| Formula | Space group | System | Functional | Remark | Result |
|---|---|---|---|---|---|
| a-HfO2/a-In2O3 stack | - | added N atom (bonded to 1 O at 1.30 Å and 2 In at 2.17 to 2.24 Å; 3.9 Å into the amorphous In2O3 from the interface) at an O vacancy with 2 N in place of 2 O beside it (charge +3; spin moment 1 μB; 1.0 Å into the amorphous In2O3 from the interface) in a stack | HSE06 | one small model of the interface; includes a wider rearrangement of the stack; an unsure alignment; atoms move off their sites; the defect has rebonded away from its first site | ground-state IAO charge of N -0.32 e |
| wurtzite GaN | P63mc | Mn on Ga's site next to Sc on Ga's site, charge +1, spin 3/2, about Cs symmetry, nucleus: Ga with 4 N at 1.93 to 1.97 Å, 3.19 Å from the atom with the most spin, mean of 2 alike | DD-PBE0 on HSE06 geometries | - | e²qQ/h for ⁶⁹Ga 13.3 MHz; integrated spin magnetization in the atom's Voronoi volume 0.013 electrons |
| Cl-modified TiN(100) (8.4 Cl nm⁻² added to the bare surface) | - | recoil ejection of TiCl from the surface, COM kick to TiCl along the outward normal, E_recoil = 10.87 eV, 5 Ti-N bonds to slab, group's Ti at depth 2.21 Å from topmost atom, A_cell = 0.71 nm², T = 0 K, one run | r2SCAN molecular dynamics | - | mag. moment on the TiCl (atomic spheres, 10.25 fs) 0.00 Bohr magnetons; mag. moment on the TiCl (atomic spheres, 21.51 fs) 0.69 Bohr magnetons; mag. moment on the TiCl (atomic spheres, 33.32 fs) 1.03 Bohr magnetons; mag. moment on the TiCl (atomic spheres, 46.19 fs) 1.44 Bohr magnetons; mag. moment on the TiCl (atomic spheres, 60.48 fs) 1.64 Bohr magnetons; mag. moment on the TiCl (atomic spheres, 74.55 fs) 1.64 Bohr magnetons |
| reaction CH2CCH2* + O* → CH2CCH* + OH* on the Pt(111) surface | - | - | optB88-vdW//rev-vdW-DF2 | not checked against measurements | ΔE_r (each adsorbed species calculated separately) 0.09 eV |
| the aqueous oxidation of the Ge-Ge bond of GeH2(OH)-GeH3 (a cluster model of germanium) by H2O2 with HF | - | 3 further explicit waters, etchant at 1 mol/L, its parts already together, multistep oxidation | ωB97M-V/C-PCM//B3LYP-D4 | this method missed its lab check; no saddle was found, so a constrained structure stands in for it | G(TS1) − G(separated reactants) for Ge–O bond formation with H transfer at 25 °C 78.9 kJ/mol |
| transfer of one oxygen atom from HCHO* to the surface, leaving CH2*, on Mo(110) initially covered with 2.3 EtCp groups/nm² | - | cell cross-section 1.75 nm^2 | rev-vdW-DF2 | this method missed its lab check on clean surfaces' barriers; the clean surface's cell may differ in width | change in apparent activation energy relative to the clean surface, both measured from the gas phase 0.11 eV |
| α-quartz SiO2 | P3221 | Ge on Si's site next to interstitial Li, charge +1 | r2SCAN | - | Bader effective charge of an individual O atom at a distance of 0.8 Å from the defect center -1.49 e; Bader effective charge of an individual O atom at a distance of 2.3 Å from the defect center -1.45 e; Bader effective charge of an individual Si atom at a distance of 2.3 Å from the defect center 3.25 e; Bader effective charge of an individual O atom at a distance of 2.7 Å from the defect center -1.45 e; Bader effective charge of an individual O atom at a distance of 2.8 Å from the defect center -1.64 e; Bader effective charge of an individual O atom at a distance of 2.9 Å from the defect center -1.64 e |
| gas-phase ligand exchange between RuCl4 and Si2H6 to form RuHCl3 and SiH3SiH2Cl | - | - | ωB97M-V//ωB97X-D3(BJ) (ωB97X-V for some structures) | not checked against measurements; a ground state's spin is unsure; a lower saddle may exist | ΔH‡ (298 K, singlet path, vs. separated reactants) 54.1 kJ/mol |
| a-InGaO (In:Ga = 1:2) | - | O atom (neighbours Ga at 1.85 Å (which has 4 O), Ga at 1.87 Å (4 O), In at 2.28 Å (6 O); 2.34 Å from the defect) at an O vacancy holding one H (charge +1; as H on metal; the missing O was bonded to 1 In and 2 Ga; nearest metals Ga at 1.9 Å, In at 2.3 Å, Ga at 2.5 Å, Ga at 2.8 Å and Ga at 3.5 Å) | r2SCAN | not checked against measurements; a learned potential made the glass; without the cell's charged background, about 0.2 eV higher per unit of positive charge; with the core hole its sign may differ | O 1s XPS binding energy shift (initial-state approximation) referenced to the mean of all O sites in the defect-free film 0.08 eV; O 1s binding energy shift in the initial-state approximation, relative to the same atom without the defect 0.62 eV |
| aqueous cleavage of the Si-Si bond of SiH2-Si on an edge of a ten-atom cage cut from silicon and capped with H, as on a (100) face (a cluster model of silicon) by acid hydrolysis with H3O⁺ | - | 3 additional explicit water molecules, 1 M etchant, direct pathway without adduct formation | ωB97M-V/C-PCM//B3LYP-D4 | this method missed its lab check; probably too high, as the hydronium must stay beside the bond | Δ‡G at 25 °C (greatest increase from the reactants or any preceding local minimum) 190.2 kJ/mol; log10 of the reaction rate per bond in 1/s from the Eyring equation at 25 °C with 1 M etchant -20.5 |
| gas-phase dissociative ionization e⁻ + ScCl2(OSiMe3) → ScCl(OSiMe3) + Cl⁺ + 2 e⁻ | - | - | r2SCAN-D4//ωB97X-D3(BJ) | not checked against measurements | thermochemical threshold at 0 K 18.33 eV |
| subsurface interstitial P under the Al-terminated Al3Ti(110) surface | - | 1.4 P atoms/nm², most stable site 2.15 to 5 Å deep | r2SCAN+rVV10 on rescaled rev-vdW-DF2 geometries | the same calculation in rev-vdW-DF2 missed its lab check on pure metals; metastable, as a structure with a displaced host atom lies over 1 eV lower | ΔE_abs for PH3(g) → P(abs) + 3/2 H2(g) (negative if exothermic) 1.12 eV; energy referenced to phosphorus adsorbed on the surface 2.04 eV |
| ordered Hf0.5Zr0.5O2 | Pc | point defect C_{O}, at an O site coordinated by 2 Hf and 2 Zr (mean distance 2.19 Å), magnetic moment 0 μB in charge state +4 and 1 μB in charge state +3, metastable configuration in charge state +4 | DD-r2SCAN | it has rearranged away from the named sites; such values missed their lab check | FWHM at 0 K of the luminescence from electron capture by a centre of charge +4 0.57 eV |
| quartz-type GeO2 | - | v_{O}-Y_{Ge}, charge 0, spin 1/2, about C1 symmetry, nucleus: O with 2 Ge at 1.75 to 1.77 Å, 1.77 Å from the atom with the most spin | PBEsol on HSE06 geometries | this charge is never the stable one | isotropic ¹⁷O hyperfine constant A_iso -20.3 MHz; uniaxial hyperfine constant b of the oxygen-17 nucleus (A∥ = a + 2b) -15.3 MHz; quadrupolar coupling constant χ of oxygen-17 -6.19 MHz; integrated spin magnetization in the atom's Voronoi volume 0.091 electrons |
| bare (111)-oriented gold surface | - | ordered monolayer of the carboxylic acid C12H22O2 (R-COOH → RCOO* + ½ H2, R = undec-10-enyl), 3.92 molecules per square nanometre, with 2 in the computational cell | rev-vdW-DF2 | this kind of calculation missed its lab check; such changes were mostly too negative; without the herringbone reconstruction | ΔWF upon coating -0.59 eV |
| aqueous Si-O hydrolysis of low-k OSG (cluster model Si(CH3)(OH)2-OSiH3) | - | with 1 more explicit water, in pure H2O, direct path bypassing any adduct | PBE0-D3(BJ)/SMD//B3LYP-D4 | this method missed its lab check | Gibbs energy change ΔG for forming the prereaction complex from the separated reactants at 25 °C 9.1 kJ/mol; Gibbs energy at 25 °C of the activated complex (forming Si···O, breaking Si···O, transfer of 2 H) minus that of the isolated reactants 124.2 kJ/mol; relative free energy of the product complex (PC) at 25 °C, with the sum of the isolated reactants set to zero 24.6 kJ/mol |
| amorphous SrTiO3 | - | reaction Sr-O + HF → Sr-F + H-O of one molecule with one Sr-O bond, at one 2.65 Å bond picked as typical, with the attacked Sr bonded to 7 O, and the leaving O to 1 Ti and 3 Sr at angles of 101°, 116° and 125° to the bond | PBE0-D3(BJ) on r2SCAN+rVV10 geometries | a learned potential made the glass; the molecule falls apart with no barrier | computed E_g (supercell, Γ, product state) 5.27 eV |
| Si2W | I4/mmm | point defect Re_{W}, rich limits from the elemental reference phases or the onset of spontaneous vacancy formation, neglecting secondary compound phases | r2SCAN | not checked against measurements; may not be converged with the cell's size | heat of solution of bulk rhenium at the W-rich limit 0.00 eV; heat of solution of bulk rhenium at the Si-rich limit -0.93 eV |
| a-InZnO (In:Zn = 1:5) | - | O atom (neighbours Zn at 1.98 Å (which has 4 O), In at 2.05 Å (4 O), In at 2.07 Å (5 O); 2.35 Å from the defect) at an O vacancy (charge +2; the missing O was bonded to 2 In and 2 Zn; nearest metals In at 2.4 Å, In at 2.5 Å, Zn at 2.6 Å, Zn at 2.6 Å and Zn at 3.4 Å), 1 eV broadening, energies calibrated against the measured ZnO peak | r2SCAN with a full core hole | such values missed their lab check; a learned potential made the glass | E_onset (O K-edge, σ = 0.25 Mb) 531.29 eV; normalized first moment of the O K-edge XAS spectrum over 528–548 eV 538.21 eV; O K-edge XAS peak position (1st of 2 peaks) 532.5 eV; energy position of oxygen K-edge XANES peak 2 of 2 541.1 eV |
| gaseous MgCp(iPr) | - | name: (cyclopentadienyl)(isopropyl)magnesium | ωB97M-V//ωB97X-D3(BJ) | not checked against measurements | IE_v 8.05 eV; adiabatic ionisation energy 7.28 eV |
| monoclinic HfO2 | - | Zr_{Hf}-F_{O}, charge state +1, at the O site coordinated by 3 Hf at 2.04–2.14 Å | r2SCAN | such values missed their lab check | initial-state ΔE_B(O 1s) w.r.t. perfect crystal (one atom at r = 3.2 Å from defect center, higher-valued of 2 site types at this r) 0.37 eV; initial-state ΔBE(O 1s) vs. defect-free crystal (single atom at r = 3.6 Å from defect center) 0.25 eV; initial-state chemical shift of the O 1s binding energy with respect to the defect-free host, averaged over 2 atoms located 3.7 Å from the center of the defect 0.21 eV; initial-state ΔBE(O 1s) vs. defect-free crystal (single atom at r = 3.9 Å from defect center) 0.25 eV; initial-state ΔBE(O 1s) vs. defect-free crystal (single atom at r = 4.1 Å from defect center) 0.36 eV; initial-state ΔBE(O 1s) vs. defect-free crystal (single atom at r = 4.7 Å from defect center) 0.31 eV |
| A-type La2O3 | - | Zr_{La}-Si_{La}, charge +1, spin 1/2, about Cs symmetry, nucleus: Zr with 5 O at 2.04 to 2.45 Å and 1 Si at 3.09 Å, part of the defect and with the most spin | PBEsol on HSE06 geometries | hardly checked against measurements for such a metal; this charge is never the stable one; much of the isotropic part may be the PAW potential's error; the isotropic part is numerically unsure by about 3 MHz; the orbital term is left out, and may be large; the isotropic part lacks core polarization | ⁹¹Zr Fermi contact term A_iso -203 MHz |
| wurtzite AlN | - | Ti_{Al}-Sc_{Al}, charge 0, spin 1/2, about Cs symmetry, nucleus: Ti with 4 N at 1.96 to 2.04 Å, part of the defect and with the most spin | PBEsol on HSE06 geometries | transition-metal guests' couplings missed their lab check; the orbital term is left out, and may be large | dipolar hyperfine constant T for ⁴⁷Ti (A∥ = a_iso + 2T) 11.3 MHz |
| zinc-blende CSi | - | point defect Sn_{C}, net charge: +3, number of unpaired electrons: 3 | HSE06 | its small supercell probably lowers the symmetry; from a small supercell, whose images affect the defect strongly | d_Sn–Si (4 nearest Si) 2.37 angstrom; Sn–Si bond-stretching stiffness for each of the 4 Si atoms closest to Sn 13.2 eV/Å² |